Calculated properties

Crystal; Case; Method; Remark; Result
CH4 on the dehydroxylated, siloxane-bridged α-quartz SiO2(0001) surface; undissociated, 0.70 molecules/nm²; ωB97M-V//r2SCAN+rVV10; not checked against measurements; adsorption energy E_ads (negative = exothermic) -0.13 eV
CH3F adsorbate on the silicon-terminated (111) face of TiSi2 in the C54 structure; -; r2SCAN+rVV10//rev-vdW-DF2; the same calculation in rev-vdW-DF2 missed its lab check; "E_ads (negative if bound) -0.20 eV; E_form (ref. CH4(g), HF(g), H2(g)) 1.00 eV"
1,2,4-triazole adsorbed on bare TiN(100); undissociated, 0.86 molecules/nm²; rev-vdW-DF2; the same calculation in r2SCAN+rVV10 missed its lab check; adsorption energy E_ads (negative = exothermic) -1.03 eV
MoO2Cl2 adsorbed on Mo(110); -; rev-vdW-DF2; this method missed its lab check; "E_ads (negative if bound) -4.99 eV; formation energy ΔEf with respect to solid molybdenum and gaseous HCl, H2O and H2 -5.50 eV"
Hf(NEtMe)4 adsorbed on hydroxylated hexagonal La2O3(0001), with 10.0 OH per nm²; coverage 0.83 per nm², intact; HSE06-D3//r2SCAN+rVV10; "not checked against measurements; one of several forms of this termination; the surface is metastable, as it has a lower form; a bond of the surface opens"; adsorption energy E_ads (negative = exothermic) -2.13 eV
HBr adsorbed on hydroxylated anatase TiO2(001), with 4.7 terminal OH per nm²; coverage 0.78 per nm², intact; RPA@PBEsol//r2SCAN+rVV10; "not checked against measurements; the real surface's reconstruction is left out; at best metastable, as a reacted form is lower in r2SCAN+rVV10"; adsorption energy E_ads (negative = exothermic) -0.27 eV
SiI3N(C(CH3)(NCH(CH3)2))(CH(CH3)2) adsorbed on the Si termination of CoSi2(111); -; r2SCAN+rVV10//rev-vdW-DF2; "the same calculation in rev-vdW-DF2 missed its lab check; a lower, chelated state may have been missed"; "E_ads (negative if bound) -0.41 eV; formation energy relative to CH4(g), NH3(g), SiH4(g), HI(g) and H2(g) 4.50 eV"
CoCp2 adsorbed on hydroxylated monoclinic HfO2(-111), with 2.3 terminal OH, 2.3 bridging OH and 2.3 H2O per nm²; undissociated, 0.76 molecules/nm²; rev-vdW-DF2//r2SCAN+rVV10; not checked against measurements; adsorption energy E_ads (negative = exothermic) -0.66 eV
RuCp2 adsorbed on β-Si3N4(0001) with 6.0 NH2 and 6.0 NH per nm²; coverage 0.67 per nm², intact; RPA@PBEsol//r2SCAN+rVV10; not checked against measurements; adsorption energy E_ads (negative = exothermic) -0.39 eV
Ru(C6H6)(chd) adsorbed on Al-terminated RuAl(100); chd: 1,3-cyclohexadiene; optB88-vdW//rev-vdW-DF2; the same calculation in rev-vdW-DF2 missed its lab check; "E_ads (negative if bound) -0.75 eV; reaction energy of formation from solid ruthenium, gaseous CH4 and gaseous H2 12.98 eV"
CH3CHCH2 adsorbed on the Cu (111) facet; -; rev-vdW-DF2; this method missed its lab check; "E_ads (negative if bound) -0.44 eV; energy of formation from CH4(g) and H2(g) 2.40 eV"
XeF2 adsorbed on Si0.5Ge0.5(100)-(2×1), with one H on each dimer atom; coverage 0.82 per nm², intact; HSE06-D3//r2SCAN+rVV10; "not checked against measurements; one random arrangement of the alloy; at best metastable, as a reacted form is lower in r2SCAN+rVV10"; adsorption energy E_ads (negative = exothermic) -0.34 eV